First-principles data

- InGa2AlO6 (space group R3): PBEsol energy of mixing from Ga3AlO6 and In3AlO6 in the R3 structure 16.42 meV/atom